At the LC-ωPBE-D3(BJ)/SMD//B3LYP-D4 level, the silicon nitride wet-etch step in which aqueous HF with HCl breaks the Si-N bond of the model cluster Si(NHSiH3)(NH2)2-NHSiH3 (3 further explicit waters, etchant at 1 mol/L, its parts already together, associative path) (remark: this method missed its lab check) shows a Gibbs energy of the third reaction intermediate (adduct) minus the summed Gibbs energies of the individual reactants at 25 °C of -129.7 kJ/mol, a G(TS4) − G(separated reactants) for Si-N cleavage at 25 °C of -114.8 kJ/mol and a free energy of the product complex with respect to the isolated reactants at 25 °C of -130.5 kJ/mol. At the LC-ωPBE-D3(BJ)/SMD//B3LYP-D4 level, H3O⁺-assisted Si–O bond scission by HF in the gallium silicate cluster SiF3-OGa(OH)2(H2O) in water (3 further explicit waters, etchant at 1 mol/L, its parts already together, associative path) (remark: this method missed its lab check; includes the metal's uptake of water; the metal may hold too few waters; forms with a further bridge, which can be much lower, were left out) shows a Gibbs energy of the third reaction intermediate (adduct) minus the summed Gibbs energies of the individual reactants at 25 °C of -63.3 kJ/mol, a G(TS4) − G(separated reactants) for Si-O cleavage at 25 °C of -16.7 kJ/mol and a free energy of the product complex with respect to the isolated reactants at 25 °C of -36.4 kJ/mol. At the LC-ωPBE-D3(BJ)/SMD//B3LYP-D4 level, the aqueous cleavage of the Si-O bond of SiF3-OGa(OH)2(H2O) (a cluster model of a silicate of Ga) by OH⁻ (3 further explicit waters, etchant at 1 mol/L, associative path) (remark: this method missed its lab check; includes the metal's uptake of water; the metal may hold too few waters; forms with a further bridge, which can be much lower, were left out) shows a Gibbs energy of the third reaction intermediate (adduct) minus the summed Gibbs energies of the individual reactants at 25 °C of -66.9 kJ/mol and a free energy of the product complex with respect to the isolated reactants at 25 °C of -67.3 kJ/mol. According to ωB97M-V/C-PCM//B3LYP-D4, the aqueous oxidation of the Ge-Ge bond of Ge(OH)3-GeH3 (a cluster model of germanium) by peracetic acid with HF (3 further explicit waters, etchant at 1 mol/L, its parts already together, multistep oxidation) (remark: this method missed its lab check) has a Gibbs energy of the third reaction intermediate (adduct) minus the summed Gibbs energies of the individual reactants at 25 °C of 32.6 kJ/mol, a Gibbs energy of the fourth transition state relative to the separated reactants (Ge-O forms, Ge-Ge breaks, O-O breaks and H transfer, 25 °C) of 92.5 kJ/mol and a free energy of the product complex with respect to the isolated reactants at 25 °C of -369.0 kJ/mol. According to LC-ωPBE-D3(BJ)/SMD//B3LYP-D4, aqueous Zr-O scission with HF2⁻ as the etching species (Zr(OH)3-OZr(OH)3 cluster for ZrO2) (2 further explicit waters, etchant at 1 mol/L, a path on which the metal first binds the new group) (remark: this method missed its lab check; includes the metal's uptake of water; the metal may hold too few waters; forms with a further bridge, which can be much lower, were left out) has a Gibbs free energy of the third intermediate (bond intact, new non-water ligand on the metal) relative to the separated reactants at 25 °C of -143.4 kJ/mol, a G(TS4) − G(separated reactants) for Zr-O cleavage at 25 °C of -83.0 kJ/mol and a free energy of the product complex with respect to the isolated reactants at 25 °C of -95.5 kJ/mol. At the DLPNO-CCSD(T)/CBS//B3LYP-D4 plus ωB97M-V/SMD solvation level, Si–Si bond scission by HF2⁻ in water for the silicon model cluster SiF3–SiH2F (3 further explicit waters, etchant at 1 mol/L, associative path) (remark: this method missed its lab check) shows a Gibbs energy of the third reaction intermediate (adduct) minus the summed Gibbs energies of the individual reactants at 25 °C of -9.8 kJ/mol, a Gibbs energy of the fourth transition state relative to the separated reactants (Si-Si breaks and H transfer, 25 °C) of 42.8 kJ/mol and a free energy of the product complex with respect to the isolated reactants at 25 °C of -174.8 kJ/mol. According to ωB97M-V/C-PCM//B3LYP-D4, the aqueous cleavage of the Si-N bond of SiF3-NHSiH3 (a cluster model of silicon nitride) by HF2⁻ with NH4⁺ (3 further explicit waters, etchant at 1 mol/L, its parts already together, associative path) (remark: this method missed its lab check) has a Gibbs energy of the third reaction intermediate (adduct) minus the summed Gibbs energies of the individual reactants at 25 °C of -49.9 kJ/mol and a ΔG(isolated reactants → TS4 with 2 H transfers) at 25 °C of -34.3 kJ/mol. According to ωB97M-V/SMD//B3LYP-D4, OH⁻ attack in water that cleaves the Ge–O bond of Ge(OH)F2-OSiH3 (a molecular model of SiGe oxide) (3 further explicit waters, etchant at 1 mol/L, associative path) (remark: this method missed its lab check) has a Gibbs energy of the third reaction intermediate (adduct) minus the summed Gibbs energies of the individual reactants at 25 °C of -76.3 kJ/mol, a ΔG(isolated reactants → TS4 with 2 H transfers) at 25 °C of -41.9 kJ/mol, a Gibbs free energy of the fourth intermediate (adduct) relative to the separated reactants at 25 °C of -62.2 kJ/mol, a ΔG(TS5, Ge-O breaking) at 25 °C relative to separated reactants of -60.0 kJ/mol and a free energy of the product complex with respect to the isolated reactants at 25 °C of -91.3 kJ/mol. According to LC-ωPBE-D3(BJ)/SMD//B3LYP-D4, H3O⁺-assisted Si–O bond scission by HF in the hafnium silicate cluster SiF3-OHf(OH)3 in water (3 further explicit waters, etchant at 1 mol/L, its parts already together, associative path) (remark: this method missed its lab check; includes the metal's uptake of water; the metal may hold too few waters; forms with a further bridge, which can be much lower, were left out) has a Gibbs energy of the third reaction intermediate (adduct) minus the summed Gibbs energies of the individual reactants at 25 °C of -79.4 kJ/mol, a Gibbs energy ΔG of the fourth TS (silicon–oxygen bond cleavage and hydrogen transfer) relative to the separate reactants at 25 °C of -46.7 kJ/mol and a free energy of the product complex with respect to the isolated reactants at 25 °C of -67.8 kJ/mol. According to r2SCAN-D4/SMD//B3LYP-D4, the aqueous cleavage of the Si-O bond of Si(NH2)2(OH)-OSiH3 (a cluster model of silicon oxynitride) by water (helped by NH3) (3 further explicit waters, etchant at 1 mol/L, associative path) (remark: this method missed its lab check) has a Gibbs energy of the third reaction intermediate (adduct) minus the summed Gibbs energies of the individual reactants at 25 °C of -13.9 kJ/mol, a ΔG(isolated reactants → TS4 with 2 H transfers) at 25 °C of 12.4 kJ/mol, a Gibbs free energy of the fourth intermediate (adduct) relative to the separated reactants at 25 °C of 0.2 kJ/mol, a Gibbs energy of the fifth transition state relative to the separated reactants (Si-O forms, 25 °C) of 45.7 kJ/mol, a Gibbs energy change from the separated reactants to the fifth intermediate (adduct) at 25 °C of -21.6 kJ/mol and a G(TS6, Si-O breaking) − G(separated reactants) at 25 °C of 38.7 kJ/mol. At the PBE0-D3(BJ)/SMD//B3LYP-D4 level, aqueous Si-N bond rupture in Si(NH2)2(OH)-NHSiH3 (cluster model of Si3N4) through O-attack by NH2OH (3 further explicit waters, etchant at 1 mol/L, associative path) (remark: this method missed its lab check) shows a Gibbs energy of the third reaction intermediate (adduct) minus the summed Gibbs energies of the individual reactants at 25 °C of 43.6 kJ/mol. At the ωB97M-V/C-PCM//B3LYP-D4 level, the aqueous cleavage of the Si-N bond of Si(NHSiH3)(NH2)2-NHSiH3 (a cluster model of silicon nitride) by H2F3⁻ (3 further explicit waters, etchant at 1 mol/L, associative path) (remark: this method missed its lab check) shows a Gibbs energy of the third reaction intermediate (adduct) minus the summed Gibbs energies of the individual reactants at 25 °C of -46.3 kJ/mol, a Gibbs free energy of the fourth intermediate (adduct) relative to the separated reactants at 25 °C of -19.5 kJ/mol, a ΔG (separated reactants → TS5, H transfer, T = 25 °C) of -5.1 kJ/mol, a Gibbs energy change from the separated reactants to the fifth intermediate (adduct) at 25 °C of -19.0 kJ/mol, a G(TS6, Si-N breaking) − G(separated reactants) at 25 °C of -12.3 kJ/mol and a free energy of the product complex with respect to the isolated reactants at 25 °C of -58.5 kJ/mol. At the PBE0-D3(BJ)/SMD//B3LYP-D4 level, aqueous Mo-O scission with HF2⁻ as the etching species (MoO2(OH)-OMoO2OH cluster for MoO3) (4 further explicit waters, etchant at 1 mol/L, a path on which the metal first binds the new group) (remark: this method missed its lab check; includes the metal's uptake of water; the metal may hold too few waters; forms with a further bridge, which can be much lower, were left out) shows a Gibbs free energy of the third intermediate (bond intact, new non-water ligand on the metal) relative to the separated reactants at 25 °C of -26.6 kJ/mol, a G(TS4) − G(separated reactants) for Mo-O cleavage at 25 °C of -12.8 kJ/mol and a free energy of the product complex with respect to the isolated reactants at 25 °C of -35.3 kJ/mol. At the ωB97M-V/C-PCM//B3LYP-D4 level, aqueous-phase Ge-O bond scission by HCl in the SiGe oxide model cluster Ge(OH)F2-OSiH3 (3 further explicit waters, etchant at 1 mol/L, its parts already together, associative path) (remark: this method missed its lab check) shows a Gibbs energy of the third reaction intermediate (adduct) minus the summed Gibbs energies of the individual reactants at 25 °C of -6.7 kJ/mol, a G(TS4) − G(separated reactants) for Ge-O cleavage at 25 °C of 11.2 kJ/mol and a free energy of the product complex with respect to the isolated reactants at 25 °C of 4.7 kJ/mol. According to ωB97M-V/C-PCM//B3LYP-D4, H3PO4-aided B-N bond scission by H2O in B(NH2)2-NHB(NH2)2 (cluster representing boron nitride), aqueous phase (3 further explicit waters, etchant at 1 mol/L, associative path) (remark: this method missed its lab check) has a Gibbs energy of the third reaction intermediate (adduct) minus the summed Gibbs energies of the individual reactants at 25 °C of -30.6 kJ/mol, a ΔG(isolated reactants → TS4 with 3 H transfers) at 25 °C of 26.9 kJ/mol, a Gibbs free energy of the fourth intermediate (adduct) relative to the separated reactants at 25 °C of -23.3 kJ/mol, a ΔG(TS5, B-N breaking) at 25 °C relative to separated reactants of 17.7 kJ/mol and a free energy of the product complex with respect to the isolated reactants at 25 °C of -58.2 kJ/mol. At the LC-ωPBE-D3(BJ)/SMD//B3LYP-D4 level, Ti silicate Ti-O scission by HF2⁻ (Ti(OH)3-OSi(OH)3 cluster, aqueous phase) (3 further explicit waters, etchant at 1 mol/L, a path on which the metal first binds the new group) (remark: this method missed its lab check; includes the metal's uptake of water; the metal may hold too few waters; forms with a further bridge, which can be much lower, were left out) shows a Gibbs free energy of the third intermediate (bond intact, new non-water ligand on the metal) relative to the separated reactants at 25 °C of -34.7 kJ/mol and a G(TS4) − G(separated reactants) for Ti-O cleavage at 25 °C of -28.7 kJ/mol. According to LC-ωPBE-D3(BJ)/SMD//B3LYP-D4, aqueous Si-N scission with H2F3⁻ as the etching species (Si(CH3)(NH2)2-NHSiH3 cluster for SiCN) (3 further explicit waters, etchant at 1 mol/L, associative path) (remark: this method missed its lab check) has a Gibbs energy of the third reaction intermediate (adduct) minus the summed Gibbs energies of the individual reactants at 25 °C of -46.9 kJ/mol, a Gibbs free energy of the fourth intermediate (adduct) relative to the separated reactants at 25 °C of -22.0 kJ/mol, a ΔG (separated reactants → TS5, H transfer, T = 25 °C) of -22.6 kJ/mol, a Gibbs energy change from the separated reactants to the fifth intermediate (adduct) at 25 °C of -21.8 kJ/mol, a G(TS6, Si-N breaking) − G(separated reactants) at 25 °C of -11.4 kJ/mol and a free energy of the product complex with respect to the isolated reactants at 25 °C of -63.3 kJ/mol.